Computed values

## Ir2AuSi2(101) surface (space group I4/mmm, No. 139), 6.9 Å thick layer
r²SCAN results
avg. NN distance r_NN: 2.387 Å
distance between the top and bottom atomic planes of the slab: 5.818 Å
closest atom–atom distance: 2.266 Å

## Au4Ag3Sn2 (space group C2/m), (100) surface, 17.5 Å film
PBEsol results
avg. NN distance r_NN: 2.836 Å
distance between the top and bottom atomic planes of the slab: 15.98 Å
closest atom–atom distance: 2.769 Å

## Ti2RhNiSb2(11-20) surface (space group R3m, No. 160), 6.3 Å thick layer
PBEsol results
avg. NN distance r_NN: 2.503 Å
distance between the top and bottom atomic planes of the slab: 4.612 Å
closest atom–atom distance: 2.409 Å

## PtNi2CuAl4(110) surface (space group P4mm, No. 99), 8.2 Å thick layer
r²SCAN results
avg. NN distance r_NN: 2.481 Å
distance between the top and bottom atomic planes of the slab: 6.550 Å
closest atom–atom distance: 2.373 Å

## SrIr4Ga2Ge4 (space group I-42m), (001) surface, 4.5 Å film
r²SCAN results
avg. NN distance r_NN: 2.500 Å
distance between the top and bottom atomic planes of the slab: 3.576 Å
closest atom–atom distance: 2.432 Å

## Ti3FeN(110) surface (space group Cmcm, No. 63), 8.6 Å thick layer
r²SCAN results
avg. NN distance r_NN: 2.064 Å
distance between the top and bottom atomic planes of the slab: 7.462 Å
closest atom–atom distance: 1.948 Å

## Zr3Ti2TaN6(010) surface (space group C2/m, No. 12), 9.4 Å thick layer
r²SCAN results
avg. NN distance r_NN: 2.105 Å
distance between the top and bottom atomic planes of the slab: 7.720 Å
closest atom–atom distance: 1.983 Å

## ScMnSi(001) surface (space group P4/nmm, No. 129), 13.3 Å thick layer
PBEsol results
avg. NN distance r_NN: 2.505 Å
distance between the top and bottom atomic planes of the slab: 10.88 Å
closest atom–atom distance: 2.389 Å

## YPt2Cu(100) surface (space group I4/mmm, No. 139), 10.2 Å thick layer
r²SCAN results
avg. NN distance r_NN: 2.784 Å
distance between the top and bottom atomic planes of the slab: 8.617 Å
closest atom–atom distance: 2.686 Å

## NbIr8(110) surface (space group I4/mmm, No. 139), 11.6 Å thick layer
r²SCAN results
avg. NN distance r_NN: 2.681 Å
distance between the top and bottom atomic planes of the slab: 9.524 Å
closest atom–atom distance: 2.655 Å

## RbNdO2(11-20) surface (space group R-3m, No. 166), 3.6 Å thick layer
PBEsol results
avg. NN distance r_NN: 2.287 Å
distance between the top and bottom atomic planes of the slab: 2.216 Å
closest atom–atom distance: 2.135 Å

## Ti4VN4(001) surface (space group I4/m, No. 87), 8.4 Å thick layer
r²SCAN results
avg. NN distance r_NN: 2.018 Å
distance between the top and bottom atomic planes of the slab: 6.513 Å
closest atom–atom distance: 1.989 Å

## Pd5Zn4Al (space group P4/mmm), (110) surface, 8.8 Å film
r²SCAN results
avg. NN distance r_NN: 2.573 Å
distance between the top and bottom atomic planes of the slab: 6.691 Å
closest atom–atom distance: 2.507 Å

## Sc4Ni2ZnGa (space group R-3m), (10-10) surface, 5.3 Å film
r²SCAN results
avg. NN distance r_NN: 2.601 Å
distance between the top and bottom atomic planes of the slab: 4.255 Å
closest atom–atom distance: 2.461 Å

## CaMgCu2P2(11-20) surface (space group P-3m1, No. 164), 5.9 Å thick layer
r²SCAN results
avg. NN distance r_NN: 2.468 Å
distance between the top and bottom atomic planes of the slab: 4.249 Å
closest atom–atom distance: 2.318 Å

## La3P2S(11-20) surface (space group P-3m1, No. 164), 10.5 Å thick layer
r²SCAN results
avg. NN distance r_NN: 2.896 Å
distance between the top and bottom atomic planes of the slab: 8.432 Å
closest atom–atom distance: 2.830 Å

## Co2NiCu(11-20) surface (space group P3m1, No. 156), 7.4 Å thick layer
PBEsol results
avg. NN distance r_NN: 2.371 Å
distance between the top and bottom atomic planes of the slab: 6.129 Å
closest atom–atom distance: 2.334 Å

## LISe(10-10) surface (space group R-3m, No. 166), 9.0 Å thick layer
PBEsol results
avg. NN distance r_NN: 2.596 Å
distance between the top and bottom atomic planes of the slab: 7.984 Å
closest atom–atom distance: 2.434 Å

## Ba4Mg5La (space group P4/mmm), (110) surface, 8.9 Å film
r²SCAN results
avg. NN distance r_NN: 3.577 Å
distance between the top and bottom atomic planes of the slab: 6.339 Å
closest atom–atom distance: 3.319 Å

## Zr2BiO2(101) surface (space group I4/mmm, No. 139), 7.1 Å thick layer
r²SCAN results
avg. NN distance r_NN: 2.256 Å
distance between the top and bottom atomic planes of the slab: 5.616 Å
closest atom–atom distance: 1.977 Å

## CaRh2Al2(100) surface (space group P4/nmm, No. 129), 4.3 Å thick layer
r²SCAN results
avg. NN distance r_NN: 2.490 Å
distance between the top and bottom atomic planes of the slab: 3.387 Å
closest atom–atom distance: 2.416 Å

## Na5InS4(100) surface (space group P2_1/m, No. 11), 13.4 Å thick layer
HSE06 results
avg. NN distance r_NN: 2.605 Å
distance between the top and bottom atomic planes of the slab: 11.75 Å
closest atom–atom distance: 2.420 Å

## Sc4FeGa3(110) surface (space group P4/mmm, No. 123), 11.3 Å thick layer
r²SCAN results
avg. NN distance r_NN: 2.784 Å
distance between the top and bottom atomic planes of the slab: 9.309 Å
closest atom–atom distance: 2.508 Å

## NiCuAl(010) surface (space group Cmcm, No. 63), 5.9 Å thick layer
r²SCAN results
avg. NN distance r_NN: 2.453 Å
distance between the top and bottom atomic planes of the slab: 4.125 Å
closest atom–atom distance: 2.443 Å